Simulation summary

HSE06 ΔSCF on r2SCAN+rVV10 geometries gives a Cl atom (in AlCl2; bonded to Al; accepting an H bond from O; one of 2 alike) of the adsorbed product of the step O-H* + AlCl3 → O-AlCl2* + HCl on hydroxylated α-Al₂O₃(0001) surface with 15.3 bridging OH groups per nm² (surface coverage 0.73 nm⁻²) (remark: its lab check passed, but had no case like this; the product may have lower forms) a core-level Cl 2p3/2 binding energy (from the vacuum level of the adsorbate-free surface, calibrated to one measured line) of 202.32 eV. ωB97M-V/C-PCM//B3LYP-D4 predicts that the aqueous cleavage of the W-O bond of WO2(OH)-OWO2OH (a cluster model of WO3) by OH⁻ (no further explicit waters, etchant at 1 mol/L, hydrolysis) (remark: this method missed its lab check; the change with temperature is unreliable; the metal has fewer neighbors than in many solids, so may react far more easily than its film; the metal may hold too few waters; with so few waters the separated reactants lie too high, so the etchant seems too reactive; ωB97M-V's barriers on metals are below measured ones; forms with a further bridge, which can be much lower, were left out) has a log10 of the Eyring rate per bond in s⁻¹ (80 °C, 1 mol/L of etchant) of 9.3. harmonic transition-state theory on optB88-vdW//rev-vdW-DF2 predicts that Ta(NH)Br₂(a) + H(a) → Ta(NH)Br(a) + HBr(a) on an ε-TaN(10-11) slab terminated by N atoms (remark: the same calculation in rev-vdW-DF2 missed its lab check on barriers; a much lower path may exist; only an estimate, as no saddle converged) has a log10 of the forward rate constant in s⁻¹ (200 °C, per site at unit coverages) of -25.7, a log10 of the forward rate constant in s⁻¹ (300 °C, per site at unit coverages) of -18.6, a log10 of the forward rate constant in s⁻¹ (400 °C, per site at unit coverages) of -13.6 and a log10 of the backward rate constant in s⁻¹ (300 °C, per site at unit coverages) of 3.4. hybrid DFT (HSE06) predicts that polar o-HfO₂ with 6.25% of the cations replaced by In and 1.56% of the O sites left vacant as compensation (relaxed lattice parameters and positions (zero stress), one Hf₃₀In₂O₆₃ SQS, no configurational averaging) (remark: not checked against measurements) has a lattice constant a of 5.246 Å, a lattice constant b of 5.043 Å and a lattice constant c of 5.079 Å. DFT (r2SCAN) predicts that Cl on P's site in zinc-blende AlP [F-43m] (charge +2) has a displacement of Cl from the lattice site of 0.00 Å. rev-vdW-DF2 predicts that a single arsenic solute atom on a substitutional site 1.2 Å below the (110) surface of copper (As moves off-site on relaxation) (remark: this method missed its lab check on pure metals) has a substitution energy (As taken from gaseous AsH3 minus 3/2 H2, Cu returned to solid Cu) of -1.10 eV and a segregation energy (from the like site 3.7 Å deep, negative if this site is favored) of -0.60 eV. transition-state theory on PBE0-D3(BJ) gives the gas-phase reaction InH3 + H2S → InH2(SH) + H2 (remark: not checked against measurements; the barrier from the reactants' complex may be much higher) a log10 of the rate per molecule in s⁻¹ under 100 Pa of the co-reactant (200 °C) of 1.6, a log10 of the rate per molecule in s⁻¹ under 100 Pa of the co-reactant (300 °C) of 2.0 and a log10 of the rate per molecule in s⁻¹ under 100 Pa of the co-reactant (400 °C) of 2.3. rev-vdW-DF2 gives subsurface interstitial N under the Ir(100) surface (1.7 N atoms/nm², most stable site up to 2.15 Å deep) (remark: the real surface reconstructs, unlike this one) a largest displacement of a host atom of 0.60 Å and a strain energy of the host lattice of 2.20 eV. rev-vdW-DF2 gives an ordered monolayer of the aminosilane C8H21NSi (O-H* + R-SiMe2(NMe2) → O-SiMe2R* + HNMe2, R = butyl) on β-phase Si₃N₄(0001) (areal densities: OH 6.0 nm⁻², NH 6.0 nm⁻²) (areal density 2 nm⁻², 1-molecule supercell) (remark: not checked against measurements) a reaction energy per molecule (from the uncoated surface and the gas, negative if favourable) of -1.10 eV and a reaction energy per area (from the uncoated surface and the gas, negative if favourable) of -2.2 eV/nm². transition-state theory on optB88-vdW//r2SCAN+rVV10 predicts that tetrakis(tert-butoxo)hafnium adsorbed on a full inhibitor layer of acetylacetone (enol) (bound by Hacac → C5H7O2* + ½ H2; 2.5 per nm²) on bare Ru(0001) surface (in-plane cell area 1.57 nm², pressure of the gas 10 Pa) (remark: not checked against measurements; with estimated vibrations) has a log10 of the equilibrium fractional coverage by the intact molecule, ignoring reactions (250 °C) of -3.6. DFT (r2SCAN) gives the recoil ejection of Cl from the surface of Si(111), with one H on each top Si atom, then modified (added HCl: 5.2 per nm²) (kick along the outward normal to the Cl atom, which has 1 Cl-Si bond to the surface and is outermost, 1.15 nm² cell at 0 K) (remark: Bader's method divides the host's own bonds unreliably) a mean Bader charge of the Si bonded to it (before the kick) of 1.83 e. PBE0-D3(BJ)//ωB97X-D3(BJ) predicts that the gas-phase ligand exchange SiH3N(CH3)2 + SiH3N(CH3)2 → SiH2(N(CH3)2)2 + SiH4 (remark: not checked against measurements) has a reaction enthalpy at 298 K of -26.3 kJ/mol. ωB97M-V/SMD//B3LYP-D4 with no outer waters gives the aqueous conversion of [WO(O2)3]²⁻ (roughly pentagonal bipyramidal, singlet, ligand bound by 6 O) to [WO(HO2)(O2)2(OH)]²⁻ (pentagonal bipyramidal, singlet, ligand bound by 5 O, protonated at O) (balanced by liquid water; ligand, in any protonation state: peroxide) (remark: not checked against measurements) a standard Gibbs energy change at 25 °C of 14.5 kJ/mol. rev-vdW-DF2//r2SCAN+rVV10 gives the reaction H2O(g) → O(surface) + H2(g) on initially bare TiN(100), after adsorbing 1.4 O per nm² (0.71 nm² cell) (remark: not checked against measurements; a rebuilt layer, which a real surface needn't reach) a mean reaction energy (from zero up to this coverage) of -0.59 eV. DD-r2SCAN gives tungsten incorporated on the zirconium sublattice (WZr) in monoclinic zirconia [#14] (ground-state structure at each charge state q) (remark: the supercell may bias an open shell's anisotropy; not checked against measurements) a lowest principal value of the elastic dipole (positive if it expands the crystal) (charge +1, Fermi level at the valence band top) of -11.1 eV, a middle principal value of the elastic dipole (positive if it expands the crystal) (charge +1, Fermi level at the valence band top) of -6.1 eV and a highest principal value of the elastic dipole (positive if it expands the crystal) (charge +1, Fermi level at the valence band top) of -3.7 eV. HSE06-D3(BJ)//r2SCAN+rVV10 predicts that the reaction O-H* + InCp → O-In* + CpH (InCp = (cyclopentadienyl)indium) on amorphous SiO₂ with 4.1 OH/nm² (A = 1.45 nm² per cell) (remark: not checked against measurements; one patch of a glass that a learned potential made; the slab has a lower form) has a reaction energy (from the separated reactants to the adsorbed products) of -0.71 eV, a reaction energy (from the separated reactants to the separated products) of -0.11 eV and a desorption energy of the gaseous product of 0.60 eV. r2SCAN molecular dynamics gives one impact of a neutral 5 eV Cl atom on bare Mo(110) surface (perpendicular incidence, nominal impact point 0.1 Å from the topmost Mo, incidence axis 0.10 Å from Mo in the top layer and 1.47 Å from Mo 2.1 Å below that layer, Ts = 0 K, depth zero at the host's topmost atom and increasing into the bulk) (remark: one trajectory, not a mean) a kinetic energy of the slab (at 1.3 fs) of 0.00 eV, a kinetic energy of the slab (at 11.2 fs) of 0.01 eV, a kinetic energy of the slab (at 20.5 fs) of 0.04 eV, a kinetic energy of the slab (at 31.4 fs) of 0.87 eV, a kinetic energy of the slab (at 37.1 fs) of 3.75 eV and a kinetic energy of the slab (at 53.1 fs) of 3.53 eV. r2SCAN+rVV10 predicts that the reaction O-H* + Sn(tBu)(NMe2)3 → O-Sn(tBu)(NMe2)2* + HNMe2 (first ligand exchange) on β-Ga₂O₃(010), hydroxylated, terminal OH 5.8 nm⁻², bridging OH 5.8 nm⁻² (A = 1.37 nm² per surface cell) (remark: not checked against measurements; other bonds change too) has a reaction energy (from the separated reactants to the separated products) of -1.40 eV and a reaction energy (from the separated reactants to the adsorbed products, before desorption) of -1.49 eV. HSE06 on r2SCAN geometries gives C [Fd-3m] (in compression along [110], other stresses relaxed) (remark: on a coarse k-mesh that may miss the band edges) a band gap (at r2SCAN's highest stress) of 0.00 eV. DFT (r2SCAN) gives indium incorporated on the nickel sublattice (InNi) in nickel monoaluminide (NiAl) [#221] (remark: not checked against measurements) a solution energy (against bulk In and bulk Ni) of 3.23 eV. DFT (r2SCAN) predicts that an O atom (bonded to 1 In and 2 Ga; to 1 In and 3 Ga without the defect; 3.32 Å from the defect) at an O vacancy (charge +2; the missing O was bonded to 2 Ga and 1 Zn; nearest metals Ga at 1.8 Å, Zn at 2.0 Å, Ga at 2.1 Å, Ga at 3.3 Å and Ga at 3.7 Å) in low-density a-InGaZnO₄ (ρ = 5.53 g/cm³) (remark: not checked against measurements; a learned potential made the glass; without the cell's charged background, about 0.2 eV higher per unit of positive charge; with the core hole its sign may differ) has an initial-state O 1s binding-energy shift (relative to its element's mean in the defect-free film) of 0.34 eV and an initial-state O 1s binding-energy shift (relative to the same atom without the defect) of -0.06 eV. r2SCAN-D4//ωB97X-D3(BJ) predicts that the gas-phase ion-pair formation e⁻ + SiCpCl2 → SiCl2⁻ + Cp⁺ + e⁻ (remark: not checked against measurements) has a thermochemical threshold energy at 0 K of 8.25 eV. r2SCAN + transition-state theory with a kT/h prefactor gives a Si dangling bond backed by two Si and one O near the SiO₂/Si₀.₇₅Ge₀.₂₅(001) interface, with the Si₀.₇₅Ge₀.₂₅ strained to Si (0.7 Å into the Si0.75Ge0.25 from interface 2, total charge 0, reaction: Si-H + HF → Si-F + H2) (remark: one path at one site in one model; an end point may not be fully relaxed; not checked against measurements) a log10 of the zero-point-corrected forward rate per second (at 125 °C) of -1.2 and a log10 of the zero-point-corrected forward rate per second (at 400 °C) of 4.8. LAK on r2SCAN geometries gives an O atom (bonded to 1 In and 3 Zn; 2.64 Å from the defect) at interstitial H (charge -1; as H on metal; nearest metals Ga at 1.6 Å, In at 2.2 Å, Zn at 3.2 Å, Zn at 3.3 Å and Zn at 3.3 Å) in amorphous indium gallium zinc oxide with an atomic ratio of In:Ga:Zn = 3:1:2 (remark: such values missed their lab check; a learned potential made the glass; usually not the lowest form at this charge) a quadrupole coupling C_Q of ¹⁷O of 2.23 MHz.